First-principles data

compound  space group  theory  remark  energy of mixing from Pb2ZrTiO6 and Sn2ZrTiO6 in the P4mm structure [meV/atom]
SnPbZrTiO6  Pmm2  GGA-PBE  doubtful: the cell and its end members may not have kept one structure  -1.241